Computed values

clean W(110), surface W atom (bonded to 10 W, and to B of the adsorbate; level with the adsorbate-free surface's top heavy atom) beside the adsorbed product of the step BCl3 → BCl2* + Cl*, surface concentration Γ = 0.88 nm⁻² / PBEsol ΔSCF on r2SCAN+rVV10 geometries (remark: its lab check passed, but had no case like this; the product may have lower forms) / W 4f7/2 binding energy (referenced to the Fermi level, calibrated to one measured line): 30.96 eV / W 4f7/2 chemical shift referenced to the substrate's own W 4f7/2 line: -0.43 eV
clean Rh(111), W atom (in F5W; bonded to 5 F, and to Rh of the surface) of the adsorbed product of the step WF6 → WF5* + F*, surface concentration Γ = 1.01 nm⁻² / RPBE ΔSCF on r2SCAN+rVV10 geometries (remark: its lab check passed, but had no case like this; its calibration, in a metal, may not carry over; the product may have lower forms; less sure for a transition metal in a compound) / W 4f7/2 binding energy (referenced to the Fermi level, calibrated to one measured line): 34.04 eV
W(110)/a-SiO2/W(110) stack with 1.8 extra O atoms per nm², W atom (bonded to 1 O at 2.16 Å, 1 Si at 2.61 Å and 8 W at 2.65 to 3.25 Å; 2.0 Å from the defect's centre; in the electrode's outer plane) at an O vacancy (1.7 Å into the amorphous SiO2 from the electrode's outer plane) in a stack / r2SCAN ΔSCF (remark: atoms' shifts narrowly missed their lab check; one small model of the interface; the stack has a lower, rebuilt form) / W 4f7/2 BE (vs. E_F, calibrated to one measured line): 30.99 eV / ΔBE of W 4f (reference: mean line inside the electrode, defect absent): -0.11 eV
clean wurtzite ZnO(10-10), W atom (in F4W; bonded to 4 F, and to 2 O of the surface) of the adsorbed product of the step WF5* → WF4* + F* (earlier: WF6 dissociates at its bond to F), surface concentration Γ = 0.75 nm⁻² / r2SCAN ΔSCF on r2SCAN+rVV10 geometries (remark: its lab check passed, but had no case like this; its calibration, in a metal, may not carry over; the product may have lower forms; less sure, as electrons probably drifted into a level that the hole pulls down; functionals disagree widely; less sure for a transition metal in a compound) / binding energy E_b of the tungsten 4f7/2 level with respect to the vacuum level of the surface without adsorbates (calibrated to one measured line): 41.45 eV
W(110)/m-HfO2(010)/W(110) MIM structure with 5.6 added oxygen atoms per nm², W atom (bonded to 1 O at 2.04 Å and 10 W at 2.71 to 3.18 Å; bonded to the added O; 4.4 Å into the electrode from the electrode's other outer plane) at interstitial O (3.5 Å into the electrode from the electrode's outer plane) in a stack / r2SCAN ΔSCF (remark: atoms' shifts narrowly missed their lab check; one small model of the interface) / W 4f7/2 BE (vs. E_F, calibrated to one measured line): 31.32 eV / ΔBE of W 4f (reference: mean line inside the electrode, defect absent): 0.22 eV
bare NiSi(010), in the setting Pnma, whose b is the shortest axis, W atom (bonded to 4 N, and to Ni of the surface) of intact adsorbed W(NtBu)2(NMe2)2, coverage 0.44 per nm² / RPBE ΔSCF on r2SCAN+rVV10 geometries (remark: its lab check passed, but had no case like this; the thin slab distorts; the surface is metastable, as it has a lower form; partly dissociated, with a bond stretched by over 18%; its calibration, in a metal, may not carry over; less sure for a transition metal in a compound) / W 4f7/2 binding energy (referenced to the Fermi level, calibrated to one measured line): 32.41 eV